[DFT-r2SCAN] fluorite-type strontium dibromide: calculated density = 4.05 g/cm^3, cohesive energy = 3.89 eV per atom; vs measured: SrBr2 (P4/n): cohesive energy = 263.6 kcal/mol; SrBr2 (tetragonal, P4/n): density = 4.216 g/cm³ (298 K)
[r2SCAN+rVV10] In2TeSe4 (C2/m): calculated density = 5.57 g/cm^3, decomposition energy (negative if stable) = 16 meV atom⁻¹, cohesive energy = 3.13 eV per atom
[DFT-r2SCAN] Y3AgS (No. 62): calculated density = 5.28 g/cm^3, decomposition energy (negative if stable) = 31 meV atom⁻¹, cohesive energy = 4.66 eV per atom, DOS at EF = 0.55 per eV per atom
[r2SCAN+rVV10] Ta2V3Ge (No. 194): calculated density = 10.99 g/cm^3, decomposition energy (negative if stable) = 16 meV atom⁻¹, cohesive energy = 6.22 eV per atom, DOS at EF = 1.11 per eV per atom
[DFT-r2SCAN] WPd3 (No. 139): calculated density = 14.14 g/cm^3, decomposition energy (negative if stable) = 96 meV atom⁻¹, cohesive energy = 5.06 eV per atom, DOS at EF = 0.64 per eV per atom
[r2SCAN+rVV10] CaPdF4 (I4/mcm): calculated density = 4.66 g/cm^3, decomposition energy (negative if stable) = 13 meV atom⁻¹, cohesive energy = 4.55 eV per atom; vs measured: density = 4.59 g/cm³ (KBrF4 type, pycnometry)
[DFT-r2SCAN] Sr4(CN2)N2 (No. 62): calculated density = 4.12 g/cm^3, decomposition energy (negative if stable) = -9 meV atom⁻¹, cohesive energy = 4.61 eV per atom
[DFT-r2SCAN] CuAu6In2 (No. 136): calculated density = 15.44 g/cm^3, decomposition energy (negative if stable) = 23 meV atom⁻¹, cohesive energy = 3.36 eV per atom, DOS at EF = 0.24 per eV per atom
[DFT-r2SCAN] Fe2P5O16 (No. 13): calculated density = 2.79 g/cm^3, decomposition energy (negative if stable) = 32 meV atom⁻¹, cohesive energy = 5.23 eV per atom, DOS at EF = 0.15 per eV per atom
[r2SCAN+U] Cs3SrCu4(SO4)8 (P1): calculated density = 3.62 g/cm^3, decomposition energy (negative if stable) = 59 meV atom⁻¹
[DFT-r2SCAN] Mn7Fe3 (P21): calculated density = 6.80 g/cm^3, decomposition energy (negative if stable) = 94 meV atom⁻¹, cohesive energy = 3.57 eV per atom, DOS at EF = 0.71 per eV per atom
[optB86b-vdW] Y2PtSe (No. 63): calculated density = 8.16 g/cm^3, decomposition energy (negative if stable) = 5 meV atom⁻¹, DOS at EF = 0.64 per eV per atom
[DFT-r2SCAN] Fe3Al2Si (P-3m1): calculated density = 6.17 g/cm^3, decomposition energy (negative if stable) = 66 meV atom⁻¹, cohesive energy = 4.51 eV per atom, DOS at EF = 0.46 per eV per atom
[DFT-r2SCAN] Ba8AgTa7O16N8 (P4mm): calculated density = 8.23 g/cm^3, cohesive energy = 6.29 eV per atom
[r2SCAN+rVV10] ordered HgSe0.25S0.75 (No. 215): calculated density = 7.68 g/cm^3, decomposition energy (negative if stable) = 42 meV atom⁻¹, cohesive energy = 2.07 eV per atom
[DFT-r2SCAN] Y2Nb2C3 (No. 166): calculated density = 6.19 g/cm^3, decomposition energy (negative if stable) = 40 meV atom⁻¹, cohesive energy = 6.82 eV per atom, DOS at EF = 0.35 per eV per atom